| compound | symmetry | system | theory | remark | result |
|---|---|---|---|---|---|
| Mn on Pt's site in free-standing monolayer 1T-PtSe2 | - | - | dielectric-dependent range-separated hybrid r²SCAN | such values missed their lab check | transition level above valence band (0/-1) 1.87 eV; transition level below conduction band (0/-1) 0.61 eV; transition level relative to the vacuum level (0/-1) -4.57 eV; transition level above valence band (-1/-2) 2.76 eV; transition level below conduction band (-1/-2) -0.29 eV; transition level relative to the vacuum level (-1/-2) -3.68 eV |
| gaseous WO(NMe2)2 | - | name: bis(dimethylamido)oxotungsten | binary-encounter-Bethe (BEB) theory on G0W0 levels//ωB97X-D3(BJ) | not checked against measurements | peak total electron-impact ionization cross section 24.8 Å²; electron energy at the peak of the ionization cross section 72 eV |
| 4H-SiC(0001), with one OH on each top Si atom | - | ordered monolayer of the silanetriol C11H26O4Si (O-H* + R-Si(OH)3 → O-Si(OH)2R* + H2O, R = 11-hydroxyundecyl) | r²SCAN+rVV10 on rev-vdW-DF2 geometries | this kind of calculation missed its lab check; on the hexagonally stacked one of this polytype's two terraces; the silanes aren't cross-linked | packing density with the lowest energy per molecule (out of 3.49, 4.07 and 4.88) 4.07 molecules/nm² |
| surface reaction Ni(CO)4(ads) + O(ads) → Ni(CO)3(ads) + CO2(ads) on Ni(111) | - | - | RPBE//rev-vdW-DF2 | this method puts whole depositions too far uphill | reaction energy (each species adsorbed separately) -0.16 eV |
| GaN(0001) at 3 F per 4 top-layer Ga, in which 5.7 N atoms per nm² have each been replaced by 3 F | - | 1.05 nm² cell | RPBE//r²SCAN+rVV10 | a rebuilt layer, which a real surface needn't reach; the polar slab has an unscreened field | shift of the vacuum level from the unmodified surface (against the potential deep in the slab) 0.66 eV |
| (SH + H)/Ge(100)-(2×1) with one pair on every dimer and all pairs oriented alike along the row | - | band of the Ge-H stretch of GeH bonded to three Ge (one mode per cell) at the reacting site after the step S-H* + MoO2Cl2 → S-MoO2Cl* + HCl, 1.3 nm² cell | r²SCAN+rVV10 | not checked against measurements; the product may have lower forms | infrared intensity (per cell, field normal to the surface) 9.1 km/mol |
| a-In2O3 | - | In atom (bonded to 6 O; 2.81 Å from the defect) at an O vacancy holding two H (charge +2; as one H on metal and a hydroxyl; the missing O was bonded to 4 In; nearest metals In at 2.0 Å, In at 2.3 Å, In at 2.4 Å, In at 2.9 Å and In at 4.0 Å) | LAK on r²SCAN geometries | such values missed their lab check, which had only other elements; a learned potential made the glass | quadrupole coupling C_Q of ¹¹⁵In -115 MHz |
| bare Mo(110) | - | band of the rock of CH2 bonded to C and three Mo (one mode per cell) at the reacting site before the step Et* + H* → C2H6 (earlier: C2H6 dissociates at a bond to H), 1.1 nm² cell | PBEsol | such values missed their lab check in r2SCAN+rVV10 | harmonic wavenumber 656 cm-1 |
| hexagonal SiC (4H, P6₃mc) with 3.0×10²¹ Be atoms/cm³ occupying 6.25% of the C positions | - | periodic array of neutral dopants, site beside 4 Si (quasi-cubic), at the undoped r2SCAN lattice, site symmetry 3m, no spin-orbit coupling | r²SCAN | not checked against measurements; another form is close in energy, and other methods may prefer it | band velocity relative to the undoped band's (corrected for the array's band folding, valence band, at the level that one hole per dopant would reach) 0.79; spectral weight kept by the unfolded band (valence band, at the level that one hole per dopant would reach) 61 %; share of the band on Be (valence band, at the level that one hole per dopant would reach) 0.5 %; share of the band on the replaced atom before doping (valence band, at the level that one hole per dopant would reach) 4.4 % |
| gaseous Sc(tBu)Cl2 | - | name: (tert-butyl)dichloroscandium | ωB97M-V//ωB97X-D3(BJ) | - | Sc 3d share of the extra electron's orbital in the relaxed anion 57 %; Sc 4s share of the extra electron's orbital in the relaxed anion 26 %; share of the extra electron's orbital in the relaxed anion that lies outside the free atoms' occupied shells 15 %; root-mean-square radius of the extra electron's orbital in the relaxed anion 1.7 Å |
| hydroxylated hexagonal La2O3(0001) surface at a coverage of 10.0 OH nm⁻² | - | C atom (in C6H18N3Zr; bonded to 3 H and N; one of 6 alike) of the adsorbed product of the step O-H* + Zr(NMe2)4 → O-Zr(NMe2)3* + HNMe2, coverage 0.83 per nm² | PBEsol ΔSCF on r²SCAN+rVV10 geometries | not checked against measurements; one of several forms of this termination; the surface is metastable, as it has a lower form; the product may have lower forms; a little less sure, as it converged slowly | core-level C 1s binding-energy shift (relative to C bonded to 3 H and N in gaseous Zr(NMe2)4, a mean over 8 such atoms) -1.97 eV |
| Ti-site Sn at the (113) twin boundary in the C54 phase of TiSi2 | - | substituting on the most compressed Ti site, one solute atom per 0.72 nm², with a the shortest axis and c the longest | r²SCAN | not checked against measurements | segregation energy from a substitutional site in bulk TiSi2 (negative if bound) -0.39 eV |
| HfO2 | Pca21 | In on Hf's site, net spin 1 μB at charge -2 and 0 μB at charge -3 | DD-r²SCAN + one-dimensional multiphonon theory with HSE06 coupling | one charge is never the lowest (negative U); the same atoms are lower as another defect; such values missed their lab check badly, and real capture can be far faster | direct multiphonon capture cross-section at 300 K (electron capture at charge -2) 1.7e-18 cm² |
| a free-standing (001) film of 6 cation layers cut from antipolar orthorhombic (Pbca) Hf0.5Zr0.5O2 | - | indexed on a 10.0 × 5.2 × 5.1 Å cell, Hf and Zr in alternate planes, with 2 × (O replaced by 2 F) on each face per 53 Å² cell | LDA on r²SCAN+rVV10 geometries | not checked against measurements; the bare film is only metastable | energy change from the bare film (per O replaced by 2 F, taking up HF and giving off H2O, negative if favorable) -3.136 eV |
| layered hexagonal (held flat) GaN with Ca on 4.17% of the cation sites and Sn on 4.17% of the cation sites | - | stress-free, one quasi-random Ga44Ca2Sn2N48 cell | PBEsol | not checked against measurements | lattice constant a 3.353 Å; lattice constant c 4.712 Å |
| Ag substituting for Ru at the Σ3 (111)[1-10] symmetric tilt grain boundary in RuAl with the CsCl structure | - | one solute atom per 0.62 nm² | PBEsol | not checked against measurements | segregation energy from a substitutional site in bulk RuAl (negative if bound) (most stable site) 0.24 eV |
| MFM capacitor of wurtzite-structure Al0.67Sc0.33N (0001) on Mo(110) and under W(110), with the electrodes shorted | - | 8 cation planes thick, ordered alloy with zigzag chains of the rarer cation, bcc Mo and bcc W strained to fit the film, abrupt single-domain model, polarized toward the top interface | LDA on r²SCAN+rVV10 geometries | the same calculation in HSE06 missed its lab check | electron barrier (interface that the polarization points away from) 0.82 eV; electron barrier (interface that the polarization points toward) 1.18 eV; hole barrier (interface that the polarization points away from) 2.00 eV; hole barrier (interface that the polarization points toward) 1.64 eV |
| wurtzite AlN | P63mc | Ge on Al's site next to Zr on Al's site, charge +1, spin 1/2, about Cs symmetry, nucleus: N with 1 Ge at 1.85 Å, 2 Al at 1.91 Å and 1 Zr at 2.24 Å, 2.24 Å from the atom with the most spin | PBEsol on HSE06 geometries | this charge is never the stable one; rough, as it's sensitive to the k-mesh | isotropic ¹⁴N hyperfine coupling a 5.37 MHz; axial ¹⁴N hyperfine coupling b (A∥ = a + 2b) 0.50 MHz |
| a-In–Ga–Zn–O with cation ratio In:Ga:Zn = 2:1:1 | - | O atom (neighbours Zn at 1.96 Å (which has 4 O), In at 2.12 Å (6 O), In at 2.22 Å (6 O), In at 2.32 Å (5 O); 2.15 Å from the defect) at an O vacancy (charge 0; the missing O was bonded to 3 In and 1 Zn; nearest metals In at 1.8 Å, Zn at 2.1 Å, In at 2.3 Å, In at 2.3 Å and Ga at 3.3 Å), 1 eV broadening, energy scale calibrated to ZnO's measured peak | r²SCAN with half a core hole | not checked against measurements; a learned potential made the glass | peak cross-section of the O K-edge absorption (1st of 3 peaks) 1.05 Mb; peak cross-section of the O K-edge absorption (2nd of 3 peaks) 0.85 Mb; peak cross-section of the O K-edge absorption (3rd of 3 peaks) 0.47 Mb |
| reaction Ta(NH3)Cp2* → Ta(NH2)Cp2* + H* on N-terminated ε-TaN(10-11) | - | - | RPBE//rev-vdW-DF2 | - | activation barrier from the adsorbed reactant 0.89 eV |
| substitutional As on the Ga site near the As-terminated In0.5Ga0.5As(001) surface covered with Al2O3 | - | 5.5 Å into the In0.5Ga0.5As from interface 1, the upper As-terminated (001) face of In0.5Ga0.5As against Al2O3 | TASK | one site in one model; shallow levels aren't counted | stable charge with the Fermi level at the VBM of In0.5Ga0.5As 1 e; stable charge with the Fermi level at the CBM of In0.5Ga0.5As 0.00 e |
| clean (010)-oriented β-Ga2O3 slab | - | reaction GaCl3(TMEDA)* + 3 H* (on O) → Ga vacancy holding 3 H + GaCl3(TMEDA)(g) (TMEDA = tetramethylethylenediamine) at a top Ga atom (originally bonded to 3 O), 1.37 nm² cell | HSE06-D3(BJ)//r²SCAN+rVV10 | not checked against measurements; a state may be metastable; the surface is metastable, as it has a lower form | desorption energy of the etch product 3.66 eV |
| cleavage of Si3H8* into SiH3SiHSiH3* and H* on the (100) face of Co/Si-terminated CoSi predosed with 1.3 iPr-amd per square nanometre | - | 1.56 nm² cell, iPr-amd: N,N'-diisopropylacetamidinate | r²SCAN+rVV10//rev-vdW-DF2 | the same calculation in rev-vdW-DF2 missed its lab check on clean surfaces' barriers; an adsorbate has partly split; an adsorbed state may be short-lived; it may split as it lands; the slab's lower magnetic state isn't used | activation barrier from the adsorbed reactant 0.25 eV |
| HCHO(ads) → CH2(ads) + O(ads) on Ir(111) at a CH2CHCH2 precoverage of 2.9 nm⁻² | - | 1.03 nm² cell | RPBE//rev-vdW-DF2 | not checked against measurements | reaction energy (each species adsorbed separately) -0.22 eV |
| Ni(111)/wz-Al0.75Y0.25N(0001)/Ni(111) heterostructure under short-circuit conditions | - | 8 cation planes thick, ordered alloy with zigzag chains of the rarer cation, fcc Ni strained to fit the film, abrupt single-domain model, at the interface that the polarization points toward | r²SCAN+rVV10 | not checked against measurements | areal density of contacts from the film's Y to the electrode's Ni 18.8 per nm²; shortest length of contacts from the film's Y to the electrode's Ni 2.56 Å; mean length of contacts from the film's Y to the electrode's Ni 3.24 Å |
| HfN | Fm-3m, no. 225 | free-standing (110) slab, 0.64 nm thick,, 4 atomic layers, 300 K, current along [1-10] | PBEsol on rescaled r²SCAN geometries | not checked against measurements; functionals differ widely on its moments; a lower magnetic state may have been missed | ballistic conductance per width 6.45 G₀/nm; ballistic conductance per cross-sectional area 0.787 ×10¹⁵ S/m²; ratio to the bulk's ballistic conductance per area 0.673; ratio to the bulk's conductivity (at the same constant relaxation time) 0.355 |
| MgSiO3 (amorphous) | - | one Ar atom, at one cell's lowest site, centred 2.27 Å from the nearest atom of the undisturbed glass, closest contact Ar to O 2.66 Å, at rest | r²SCAN+rVV10 | a learned potential made the glass | harmonic wavenumber of the guest with the glass held still (highest mode) 230 cm-1; harmonic wavenumber of the guest with the glass held still (2nd highest mode) 120 cm-1; harmonic wavenumber of the guest with the glass held still (3rd highest mode) 80 cm-1 |
| a CuInP2S6-type monolayer of CuAlP2S6 | - | in a form with the mobile ion in the middle plane, moved towards the other metal, on the polar form's lattice | PBEsol | not checked against measurements | energy relative to the polar form 136.73 meV per 10-atom cell |
| amorphous indium zinc oxide with an atomic In:Zn ratio of 2:1 | - | O atom (bonded to 3 In and 1 Zn; 3.28 Å from the defect) at interstitial H (charge +1; as a hydroxyl; nearest metals Zn at 2.4 Å, In at 2.6 Å, In at 2.7 Å, In at 2.7 Å and Zn at 3.0 Å) | LAK on r²SCAN geometries | such values missed their lab check; a learned potential made the glass; includes a lasting rearrangement of the glass | quadrupole coupling C_Q of ¹⁷O 2.52 MHz |
| N5Ta4 | I4/m, no. 87 | Ti interstitial defect | PBEsol on r²SCAN geometries | not checked against measurements | solution energy (against bulk Ti) -1.47 eV |
| amorphous indium gallium oxide with an atomic In:Ga ratio of 1:5 | - | O atom (bonded to 3 Ga; 2.88 Å from the defect) at an O vacancy holding two H (charge +2; as one H on metal and a hydroxyl; the missing O was bonded to 3 Ga; nearest metals Ga at 1.8 Å, Ga at 2.1 Å, Ga at 2.1 Å, Ga at 3.1 Å and Ga at 3.6 Å) | r²SCAN | such values missed their lab check; a learned potential made the glass | quadrupole coupling C_Q of ¹⁷O 5.44 MHz; field-gradient asymmetry η 0.18 |
| β-Mo2N, clean (001) surface | - | ordered monolayer of the thiol C4H10S (R-SH → RS* + ½ H2, R = butyl), 5.54 molecules per nm², 1 per cell | r²SCAN+rVV10 on rev-vdW-DF2 geometries | not checked against measurements; r2SCAN+rVV10's magnetism here may be an artefact; the uncoated surface has a lower, rebuilt form | reaction energy per molecule (from the uncoated surface and the gas, negative if favourable) -2.39 eV |